PET-OMat-S (machine-learned potential) run on NiPt4Co4 (space group I4/mmm, #139) finished: bulk modulus B_0 = 177 GPa
r²SCAN+D3(BJ) run on SrO3 (space group Aea2), (100) surface, 11.7 Å film finished: ionization potential = 4.30 eV
hybrid DFT (HSE06) run on MgSO4(110) surface (space group I41/amd, #141), film thickness 11.6 Å finished: γ_surf = 0.38 J m-2
rev-vdW-DF2 run on Ga2TeS (space group Cm, #8) finished: theoretical band gap = 0.50 eV
PET-OMat-S (machine-learned potential) run on Ni4HfSi2 (space group P42/mnm, #136), neutral V_Ni, relative to the pure elements, supercell of 28 atoms finished: defect formation enthalpy ΔH_f = 1.83 eV
r²SCAN+D3(BJ) run on YBaB12 (space group Fm-3m, #225) finished: DOS near E_F (about ±0.4 eV) = 0.069 states/eV per atom
AM05 run on NbSc2LiN4 (space group Fmm2, #42), neutral V_N (next to 2 Li, 2 Nb and 2 Sc), 32-atom host supercell finished: theoretical width of the largest electronic gap close to E_F = 0.246 eV, theoretical energy gap between occupied and unoccupied states = 0.000 eV
DFT (r2SCAN) run on SnPb4Se4Te (space group Cm, #8) finished: cell length a = 7.616 Å, unit-cell parameter b = 4.397 Å, c = 18.12 Å
hybrid DFT (HSE06) run on InSe, (001) film, about 9 Å thick, with Pb for the outermost In finished: vacuum work function = 3.25 eV
DFT-PBEsol run on Ti2FeAl3 (space group P63/mmc), Mn substituting for Fe, 16.7% Mn finished: DOS near E_F (about ±0.4 eV) = 0.993 states/eV per atom
PET-OMAD-S (machine-learned potential) run on Y2GeAs(001) surface (space group Cmcm, #63), film thickness 7.9 Å finished: γ_surf = 1.21 J m-2
DFT (r2SCAN) run on Tl5F3Br2(010) surface (space group C2/m, #12), film thickness 4.3 Å finished: electron affinity (EA) = 1.61 eV
rMS-RPBEl run on BiZr (space group P4/nmm, #129) finished: DOS near E_F (about ±0.2 eV) = 0.577 states/eV per atom, Fermi velocity averaged over the Fermi surface = 5.140 10⁵ m/s
BEEF-vdW run on MnO2, (001)-oriented film, about 10 Å thick, with selenium in place of the outermost oxygen finished: magnetic moment = 1.00 μ_B/atom
DFT-PBEsol run on Pd2Mg4Ca (space group P42/mnm, #136), Cd_Mg, 1 of 16 replaced finished: substitution energy = -0.10 eV
r²SCAN+SOC run on PtZrSi2(001) surface (space group Cmcm, #63), film thickness 7.8 Å finished: DOS near E_F (about ±0.2 eV) = 0.490 states/eV per atom